Simulation summary

monoclinic Co1 Ni1 Si2(1 0 0) surface (space group No. 4), 8.8 Å thick film by PBEsol => ⟨dNN⟩ 2.248 angstrom, film thickness t from the outermost nuclear positions 7.832 angstrom, min. internuclear distance 2.192 angstrom
AgAsO2 (space group C2), (001) surface, 18.9 Å film by AM05 => electron affinity (EA) 2.75 eV
Y4O4BrCl3 (space group I4mm) by SevenNet-0 (machine-learned potential) => bulk modulus B 28 GPa
orthorhombic Hf1 Mo1 Si1(0 1 0) surface (space group No. 62), 3.5 Å thick film by PBEsol => WF 3.97 eV
cubic Fe1 Mn1(1 1 0) surface (space group No. 221), 5.9 Å thick film by rSCAN => average DOS within approximately ±0.2 eV of the Fermi level 1.032 states/eV per atom, spin polarization ratio near the Fermi energy 0.76 %, maximum atom-resolved spin moment 3.073 Bohr magnetons
Fe3CoPdNi (space group Amm2) by PBE => length of lattice vector a 3.602 angstrom, lattice parameter b 3.722 angstrom, unit-cell parameter c 10.93 angstrom, density 8.876 g cm⁻³, ⟨dNN⟩ 2.519 angstrom, min. internuclear distance 2.476 angstrom
BaAg2As2 (space group I4/mmm), (100) surface, 6.7 Å film by PBEsol => ⟨dNN⟩ 2.732 angstrom, film thickness t from the outermost nuclear positions 4.860 angstrom, min. internuclear distance 2.485 angstrom
α-quartz GeO2 (space group P3121) by PBE0@PBE => calculated largest spacing between adjacent energy levels near the Fermi level 5.819 eV, calculated highest occupied to lowest unoccupied eigenvalue gap 5.819 eV [measured: band gap = 6.6 eV (hexagonal, quartz type)]
trigonal As3 B1 In2(11-20) surface (space group No. 156), 6.1 Å thick film by PBE => electron affinity (EA) 4.26 eV
Bi1 Sb1 Se1 Te2, neutral Bi monovacancy in a sheet, 35-site supercell, all Δμ = 0 relative to the elemental phases by PET-MAD-S 1.6 (machine-learned potential) => E_form 2.15 eV
tin(IV) sulfide (SnS2), substitutional Br on the S site in a sheet, 1/24 substitution by MACE-MPA-0 (machine-learned potential) => energy of substitution -0.45 eV
Co1 Ni1 Si4, (11-20) surface slab, approximately 9 Å thick, {110} in cubic notation, with iridium replacing the outermost cobalt by r2SCAN => average DOS within approximately ±0.2 eV of the Fermi level 0.318 states/eV per atom
Ti2STe3, sheet by PBEsol => WF 4.85 eV
monoclinic Ti1 W3(1 0 0) surface (space group No. 12), 4.5 Å thick film by EAM (force field) => surface energy 2.17 J/m2
monoclinic N4 Nb1 Ta3 (space group No. 5) by PET-OMAD-S (machine-learned potential) => transverse sound velocity vt of the polycrystalline aggregate 3.810 km/s, Debye characteristic temperature from elastic data 571.4 K
monoclinic Ge1 Hf1 N8 Si4 (space group No. 6) by PBEsol => harmonic mean of the directional hole effective masses 1.273 mₑ
AlBN2 (space group Amm2) by r²SCAN+rVV10 => density 2.579 g cm⁻³, ⟨dNN⟩ 1.549 angstrom, length of lattice vector a 6.174 angstrom, lattice parameter b 8.439 angstrom, unit-cell parameter c 4.880 angstrom, mean B–neighbor distance (3 nearest neighbors) 1.489 angstrom
B2 HfRu(1 1 0) surface, 11.3 Å thick film by PBEsol => average DOS within approximately ±0.2 eV of the Fermi level 0.601 states/eV per atom
rhombohedral Bi1 Sb1 Se3 (space group No. 160) by PBE+D3(BJ) => V/N 27.1 Å3/atom
Ba2HfZrO6 (space group P4/mmm), Cd substituting for Ba, 1 in 8 by PBE => length of lattice vector a 4.212 angstrom, unit-cell parameter c 8.438 angstrom, average distance from the dopant site to its 12 nearest neighbors 2.933 angstrom, relative change in mean atomic volume -0.167 %
monoclinic Nb1 Si4 W1 (space group No. 12) by PET-MAD-S 1.6 (machine-learned potential) => V/N 13.9 Å3/atom
InAl2Sb3 (space group P3m1), (11-20) surface, 4.4 Å film by r2SCAN => ionization potential (IP) 5.27 eV
hexagonal lanthanum(III) chloride (space group No. 176), neutral Cl monovacancy, La-rich limit, 24-atom supercell by PET-OMat-S (machine-learned potential) => E_form -0.20 eV
orthorhombic Ge2 N4 Si1 (space group No. 74), substitutional Al on the Si site, 1/4 substitution by PBEsol (remark: doubtful: the moment doesn't fit the electron count, so bands are partly filled on this k-mesh) => total magnetization of the cell 0.845 Bohr magnetons, maximum atom-resolved spin moment 0.057 Bohr magnetons
tetragonal Al4 Au1 Cu1 (space group No. 97) by PBEsol => average DOS within approximately ±0.4 eV of the Fermi level 0.329 states/eV per atom
orthorhombic Hf1 N1 Ti1(1 0 0) surface (space group No. 31), 4.7 Å thick film by LDA (remark: doubtful: it includes the strain energy of another functional's geometry) => surface energy 2.95 J/m2
LiZnP (space group F-43m) by PBEsol => length of lattice vector a 5.674 angstrom, density 3.756 g cm⁻³, ⟨dNN⟩ 2.457 angstrom, mean P–neighbor distance (8 nearest neighbors) 2.457 angstrom [measured: a = 5.76 Å (filled zincblende)]
TaVO5 (space group P21/m) by PBE => calculated largest spacing between adjacent energy levels near the Fermi level 1.609 eV, calculated highest occupied to lowest unoccupied eigenvalue gap 1.609 eV
trigonal Ga4 Se3 Te1 (space group No. 156), neutral Se monovacancy (site 3 of 3), supercell size: 32 atoms by HSE06@PBE => calculated largest spacing between adjacent energy levels near the Fermi level 0.820 eV, calculated highest occupied to lowest unoccupied eigenvalue gap 0.820 eV
θ-aluminum oxide(1 0 0) surface, 5.8 Å thick film by PBE => ⟨dNN⟩ 1.796 angstrom, film thickness t from the outermost nuclear positions 3.922 angstrom, min. internuclear distance 1.777 angstrom
orthorhombic Ni1 Pd1 Si1 (space group No. 38) by PBEsol (remark: without LO-TO splitting) => ω_max(Γ) 413 cm-1
Ga2AlAs3 (space group Imm2), neutral Al-on-Ga antisite, 30-atom cell by PBEsol => mean outward relaxation of the nearest neighbours around the defect -0.005 angstrom, maximum host-atom displacement 0.006 angstrom